crystal  symmetry  case  functional  EA [eV]
Ti3SnO8  P2  (001) surface, O termination above O and 2 Ti, from the bulk band edges  HSE  4.09